Simulation summary

| formula | symmetry | method | theoretical E$_{gap}$ [eV] |
|---|---|---|---|
| cubic TiGeF$_6$ | #198 | HSE06 | 4.87 |
| Ba15Sc16Ir4O45 | C2/m | HSE06 | 3.17 |
| W4PoTe11O48 | P-1 | r2SCANh | 2.68 |
| CaHgO2 | P63/mmc | HSE06 | 3.83 |